Calculated properties

crystal & symmetry & case & method & remark & result & measured \\
\hline
monoclinic LiSeAsS & Cm & - & r²SCAN & - & lattice constant a 5.448 Å; lattice constant b 5.367 Å; lattice constant c 5.650 Å; density 3.886 g/cm³; mean distance to the nearest neighbour 2.371 Å; β of the conventional cell 93.64 ° & - \\
orthorhombic Ca$_2$MgRh$_2$ & Immm & - & r²SCAN & without LO-TO splitting & highest zone-center phonon 301 cm⁻¹ & - \\
tetragonal YAuZn$_2$Ge & I4mm & - & r²SCAN & - & formation energy -0.60 eV per atom & - \\
tetragonal HfSi$_5$N$_8$ & I$\bar{4}$ & +1% (001) biaxial strain & GFN1-xTB (tight binding) & - & energy relative to the unstrained cell 1.596 meV/atom; mean in-plane stress, positive in tension 2.308 GPa & - \\
tetragonal Sn$_2$Si$_5$C & I$\bar{4}$ & +3.6% (001) biaxial strain, out-of-plane dimension fixed & PBE0 & - & calculated smallest direct gap 1.376 eV & - \\
CdSn3TeSe3 & Amm2 & - & PET-MAD-S 1.6 (machine-learned potential) & - & lowest optical phonon at the zone centre (negative if imaginary) -44.21 cm⁻¹ & - \\
rhombohedral YPd$_4$Cu$_2$Ga & R$\bar{3}$m & - & r²SCAN & - & lattice constant a 4.385 Å; lattice constant c 22.23 Å; density 9.575 g/cm³; mean distance to the nearest neighbour 2.576 Å & - \\
CdI2-type SiS$_2$ & - & applied [0001]–[1$\bar{1}$00] shear of +2.25% & AK13 & - & calculated smallest direct gap 2.900 eV & - \\
hexagonal CuO & P6$_3$mc & - & r²SCAN & - & reflectance at 589 nm 39.19 %; refractive index at 589 nm 1.103; extinction coefficient at 589 nm 1.683; refractive index at 193 nm 1.542; extinction coefficient at 193 nm 0.450 & CuO (tenorite, C2/c): refractive index 2.63 (at 589 nm) \\
Mn4GeC2As & P-6m2 & - & HSE06 & doubtful & formation energy 0.23 eV per atom & - \\
W2Mo3 & C2/m & - & PBEsol & - & density of states within about 0.2 eV of the Fermi level 0.531 states/eV per atom & - \\
orthorhombic WSO$_6$ & Cmmm & - & r²SCAN & - & formation energy -1.29 eV per atom & - \\
rhombohedral Ti$_2$IrCo & R$\bar{3}$m & - & PBEsol & - & elastic Debye temperature 320.6 K & - \\
orthorhombic CTe$_2$ & Pbcn & +1.6% (001) biaxial strain & r²SCAN+D3(BJ) & - & calculated band gap 1.14 eV & - \\
tetragonal Ti$_4$AuIn$_3$ & P4/mmm & - & PBEsol & - & bulk modulus 117 GPa & - \\
tetragonal NbRu$_8$ & I4/mmm & - & PBEsol & - & volume 13.8 Å³ per atom & - \\